Simulation summary

Calculations on phosphorus substituting for sulfur (next to 2 Cd and 2 Mg) in Cd3Mg3S2Te4 (#1) (1 in 6) with DFT (r2SCAN) yield a net spin magnetisation per cell of 1 μ_B and a largest local magnetic moment (spin contribution) of 0.448 μ_B.
With SCAN+rVV10, we obtain for tantalum substituting for strontium in tetragonal perovskite HfO3Sr (1 in 8) a net spin magnetisation per cell of 3 μ_B and a largest local magnetic moment (spin contribution) of 1.824 μ_B.
Calculations on a neutral potassium monovacancy (11-fold site) in As4K7Nb (#31) (24-atom cell) with MS1 yield a net spin magnetisation per cell of 1 μ_B and a largest local magnetic moment (spin contribution) of 0.108 μ_B.
With r2SCAN+rVV10, we obtain for Mn substituting for Sn (site 2 of 2) in SnS2 (R-3m) (1 in 12) a net spin magnetisation per cell of 3 μ_B and a largest local magnetic moment (spin contribution) of 3.240 μ_B.
Calculations on P substituting for S in SrCuSF (P4/nmm) (1 in 8) with DFT (r2SCAN) (remark: doubtful) yield a net spin magnetisation per cell of 0.333 μ_B and a largest local magnetic moment (spin contribution) of 0.054 μ_B.
With hybrid DFT (HSE06), we obtain for bismuth substituting for sulfur (next to 1 Ag, 2 Y and 1 Zr) in AgS4YZr (#74) (1 in 16) (remark: doubtful) a net spin magnetisation per cell of 1 μ_B and a largest local magnetic moment (spin contribution) of 0.346 μ_B.
Calculations on Mn substituting for Cd in MgCdHgTe3 (P-4m2) (1 in 4) with TASK yield a net spin magnetisation per cell of 4.998 μ_B and a largest local magnetic moment (spin contribution) of 4.526 μ_B.
Calculations on a neutral iodine interstitial in IO6PbSc (#149) (27-atom cell) with DFT-PBEsol yield a net spin magnetisation per cell of 0.998 μ_B and a largest local magnetic moment (spin contribution) of 0.207 μ_B.
Calculations on chromium substituting for niobium in cubic double perovskite AlNbO6Sr2 (1 in 4) with LC-ωPBE yield a net spin magnetisation per cell of 1 μ_B and a largest local magnetic moment (spin contribution) of 1.314 μ_B.
Calculations on neutral lithium in an interstitial position in Br4Te (#2) (30-atom cell) with r2SCAN+D3(BJ) yield a net spin magnetisation per cell of 1.001 μ_B and a largest local magnetic moment (spin contribution) of 0.394 μ_B.
With HSE12, we obtain for vanadium substituting for tantalum in HfSe6SnTa (#156) (1 in 4) a net spin magnetisation per cell of 2 μ_B and a largest local magnetic moment (spin contribution) of 1.919 μ_B.
Calculations on a neutral aluminum monovacancy in AlNbO5Sr (#15) (32-atom cell) with DFT (r2SCAN) (remark: doubtful) yield a net spin magnetisation per cell of 3 μ_B.
With DFT-PBEsol, we obtain for Cr9Li2Si16 (#5) (middle pair) (remark: doubtful: the moment doesn't fit the electron count, so bands are partly filled on this k-mesh) a net spin magnetisation per cell of 2.911 μ_B and a largest local magnetic moment (spin contribution) of 0.374 μ_B.
With DFT (r2SCAN), we obtain for fluorine substituting for oxygen in Ca2O6SrTe (#148) (1 in 18) a net spin magnetisation per cell of 1 μ_B and a largest local magnetic moment (spin contribution) of 0.149 μ_B.
Calculations on hafnium substituting for zinc in cubic TeZn (1 in 16) with DFT (r2SCAN) yield a net spin magnetisation per cell of 2 μ_B and a largest local magnetic moment (spin contribution) of 1.015 μ_B.
Calculations on Pb substituting for Y (site 2 of 2) in YInO3 (P63cm) (1 in 6) with DFT (r2SCAN) yield a net spin magnetisation per cell of 1 μ_B and a largest local magnetic moment (spin contribution) of 0.245 μ_B.
With DFT-PBEsol, we obtain for phosphorus substituting for tellurium (site 2 of 2) in HLiTe (#26) (25% P) (remark: doubtful) a net spin magnetisation per cell of 0.500 μ_B and a largest local magnetic moment (spin contribution) of 0.131 μ_B.
With rev-vdW-DF2, we obtain for lead substituting for tellurium (6-fold site) in O9Te4 (#148) (1 in 8) (remark: doubtful: the moment doesn't fit the electron count, so bands are partly filled on this k-mesh) a net spin magnetisation per cell of 0.669 μ_B and a largest local magnetic moment (spin contribution) of 0.053 μ_B.
With vdW-DF-cx, we obtain for manganese substituting for iron (site 2 of 2) in FeLiO3 (#1) (1 in 6) (remark: not the ground state; doubtful: the moment doesn't fit the electron count, so bands are partly filled on this k-mesh) a net spin magnetisation per cell of 16.85 μ_B and a largest local magnetic moment (spin contribution) of 2.230 μ_B.
With LDA+U, we obtain for iridium substituting for titanium in ilmenite-type NiO3Ti (1 in 8) (remark: not the ground state) a net spin magnetisation per cell of 15 μ_B and a largest local magnetic moment (spin contribution) of 1.659 μ_B.
Calculations on a neutral chlorine monovacancy (site 1 of 5) in AtCl5La2 (#6) (32-atom cell) with DFT-PBEsol yield a net spin magnetisation per cell of 1 μ_B and a largest local magnetic moment (spin contribution) of 0.139 μ_B.
With hybrid DFT (HSE06), we obtain for a neutral In vacancy in InCrFBr2 (P4/mmm) (30-atom cell) a net spin magnetisation per cell of 23 μ_B and a largest local magnetic moment (spin contribution) of 3.260 μ_B.
With N12, we obtain for nitrogen substituting for oxygen (6-fold site) in Ba3LaO9Ru2 (#194) (1 in 18) a net spin magnetisation per cell of 4.999 μ_B and a largest local magnetic moment (spin contribution) of 0.978 μ_B.
With optB88-vdW, we obtain for gallium substituting for manganese in a sheet of Mn3Te8V (1 in 9) (remark: doubtful) a net spin magnetisation per cell of 27.24 μ_B.
With DFT-PBEsol, we obtain for a neutral aluminum monovacancy (site 2 of 2) in Al2Ga6NP7 (#8) (48-atom cell) (remark: doubtful) a net spin magnetisation per cell of 0.352 μ_B and a largest local magnetic moment (spin contribution) of 0.071 μ_B.
With r2SCAN+D3(BJ), we obtain for a neutral fluorine monovacancy in F6NaRhSr (#149) (27-atom cell) a net spin magnetisation per cell of 1 μ_B and a largest local magnetic moment (spin contribution) of 0.666 μ_B.
Calculations on a neutral Co-on-Mg antisite in MgCo2BiO6 (R3) (40-atom cell) with HISS yield a net spin magnetisation per cell of 7 μ_B and a largest local magnetic moment (spin contribution) of 2.722 μ_B.
Calculations on a neutral N vacancy (next to 1 Ge and 3 Zr) in Zr3Ge2SiN8 (Imm2) (28-atom cell) with optB86b-vdW (remark: doubtful: the moment doesn't fit the electron count, so bands are partly filled on this k-mesh) yield a net spin magnetisation per cell of 0.582 μ_B and a largest local magnetic moment (spin contribution) of 0.090 μ_B.
With DFT-PBEsol, we obtain for chlorine substituting for selenium in NaSe (#194) (1 in 16) (remark: doubtful) a net spin magnetisation per cell of 0.284 μ_B and a largest local magnetic moment (spin contribution) of 0.057 μ_B.
With LAK, we obtain for a neutral silicon interstitial in AlKO4Si (#82) (28-atom cell) a net spin magnetisation per cell of 2 μ_B and a largest local magnetic moment (spin contribution) of 0.566 μ_B.
Calculations on gallium substituting for germanium in BaGeLi2O4 (#121) (25% Ga) with rVV10 yield a net spin magnetisation per cell of 0.999 μ_B and a largest local magnetic moment (spin contribution) of 0.150 μ_B.
With HISS, we obtain for vanadium substituting for arsenic (3-fold site) in As2Se3 (#12) (1 in 12) a net spin magnetisation per cell of 2 μ_B and a largest local magnetic moment (spin contribution) of 1.930 μ_B.